DFT results

r2SCAN+rVV10 gives Pd3Hg5Te (Pnma, no. 62) a theoretical E_gap of 0.00 eV.
DFT-r2SCAN predicts that VCoB4 (R-3m, no. 166) has a mean atomic volume of 7.6 Å³/atom.
DFT-r2SCAN predicts that Ba2NiAlN3 (C2/m, no. 12) has a mass density of 5.52 g cm⁻³, a formation energy with respect to competing phases of 277 meV per atom and an energy of cohesion of 4.45 eV per atom.
r2SCANh predicts that Na2SnOsO6 (P21/c, no. 14) has a net magnetization of 0.20 μ_B/atom.
DFT-r2SCAN predicts that ZrOsB2 (Pnma, no. 62) has a modulus of elasticity in shear of 137.7 GPa and a Young's modulus E of 351 GPa.
DFT-r2SCAN predicts that Ca3LaFe4Sn12 (Pm-3n, no. 223) has an enthalpy of formation of -0.21 eV per atom.
DFT-r2SCAN predicts that Ca4AuSb3 (Cc, no. 9) has a mean atomic volume of 29.0 Å³/atom.
DFT-r2SCAN gives CoNiPd2 (Fm-3m, no. 225) a net magnetization of 0.90 μ_B/atom.